Calculated properties

Ta<sub>3</sub>Nb<sub>3</sub>As<sub>5</sub>P in Cm, no. 8 / r²SCAN / average nearest-neighbor distance around P (CN = 6) 2.554 Å / average nearest-neighbor distance around As (CN = 6) 2.620 Å
ordered MoAs<sub>0.5</sub>P<sub>1.5</sub> in Cm, no. 8 / PBEsol / average nearest-neighbor distance around P (CN = 6) 2.552 Å / average nearest-neighbor distance around As (CN = 6) 2.528 Å